Calculated properties

Compound; Space group; Case; Method; Remark; Result
the gas-phase ligand exchange NiCl2 + Al(N(CH3)2)3 → Ni(N(CH3)2)Cl + Al(N(CH3)2)2Cl; -; -; ωB97X-D3(BJ); -; "Ni-Cl distance (reacting bond in the first reactant) 2.07 Å; Ni-Cl Mayer bond order (reacting bond in the first reactant) 1.15; Hirshfeld charge on the Ni in the first reactant 0.41 e; Al-N distance (reacting bond in the second reactant) 1.78 Å; Al-N Mayer bond order (reacting bond in the second reactant) 1.11; Hirshfeld charge on the Al in the second reactant 0.58 e"
GaAs(110), with one OH on each top Ga and one H on each top As; -; band of the O-H stretch of weakly hydrogen-bonded OH bonded to Ga (one mode per cell) at the reacting site after the step O-H* + SiMe3(NMe2) → O-SiMe3* + HNMe2, 1.4 nm² cell; PBEsol; the product may have lower forms; harmonic wavenumber 3637 cm-1
wurtzite ZnS containing 8.33 at.% calcium relative to total cations; -; fully relaxed, single Zn44Ca4S48 SQS, single domain; r2SCAN; not checked against measurements; "piezoelectric constant e33 0.52 C/m²; piezoelectric constant e31 -0.20 C/m²; piezoelectric constant e15 -0.12 C/m²; piezoelectric constant e31,f of a clamped film -0.42 C/m²"
ordered Hf0.5Zr0.5O2; Pc; Co_Hf defect, polar orthorhombic phase, Hf and Zr in alternate (001) planes, charge +1, spin 1, about C1 symmetry, nucleus: O with 1 Co at 1.94 Å, 1 Hf at 2.07 Å and 1 Zr at 2.20 Å, 1.94 Å from the atom with the most spin; PBEsol on HSE06 geometries; "a lower, rearranged state exists; the ground state is unsure; another electronic state than HSE06's"; "isotropic ¹⁷O hyperfine coupling a -3.15 MHz; axial ¹⁷O hyperfine coupling b (A∥ = a + 2b) -2.99 MHz; quadrupole coupling eQVzz/h of ¹⁷O -6.55 MHz; net spin on the atom (in its Voronoi cell) 0.005 electrons"
bare Pt(111) surface; -; reaction AlCl3 → AlCl2* + Cl* (dissociative adsorption), lateral cell area of 1.07 nm²; rev-vdW-DF2//r2SCAN+rVV10; "r2SCAN+rVV10 missed its lab check on barriers; its electronic state is in doubt"; "activation barrier (from the adsorbed state) 0.34 eV; transition-state energy (relative to the separated reactants) -1.41 eV; reverse barrier 0.12 eV"
In adatom on free-standing monolayer GaS; -; -; HSE06; such values missed their lab check; "transition level above valence band (+1/0) 2.56 eV; transition level below conduction band (+1/0) 0.68 eV; transition level relative to the vacuum level (+1/0) -4.21 eV; transition level above valence band (0/-1) 2.71 eV; transition level below conduction band (0/-1) 0.53 eV; transition level relative to the vacuum level (0/-1) -4.07 eV"
Cl-loss step ScCl3* → ScCl2* + Cl* on the ScSi(010) slab (Sc/Si-terminated, bulk cell edges c < a < b); -; -; harmonic transition-state theory on optB88-vdW//rev-vdW-DF2; the same calculation in rev-vdW-DF2 missed its lab check on barriers; "log10 of the forward rate constant in s⁻¹ (200 °C) 4.8; log10 of the forward rate constant in s⁻¹ (300 °C) 6.2; log10 of the forward rate constant in s⁻¹ (400 °C) 7.2; log10 of the backward rate constant in s⁻¹ (300 °C, per site at unit coverages) 11.0; log10 of the reaction probability per collision from the gas (300 °C) 0.0"
monoclinic HfO2; P21/c; S on O's site next to Ta on Hf's site, charge +1, on the O site with 3 Hf at 2.04 to 2.14 Å; r2SCAN; such values missed their lab check; "initial-state O 1s binding-energy shift from the perfect crystal (mean over 2 atoms 3.4 Å from the defect's centre, the lower in value of 2 sorts there) 0.13 eV; initial-state O 1s binding-energy shift from the perfect crystal (one atom 3.4 Å from the defect's centre, the higher in value of 2 sorts there) 0.21 eV; initial-state O 1s binding-energy shift from the perfect crystal (one atom 3.8 Å from the defect's centre, the lower in value of 2 sorts there) 0.06 eV; initial-state O 1s binding-energy shift from the perfect crystal (one atom 3.8 Å from the defect's centre, the higher in value of 2 sorts there) 0.22 eV; initial-state O 1s binding-energy shift from the perfect crystal (one atom 4.9 Å from the defect's centre) 0.33 eV"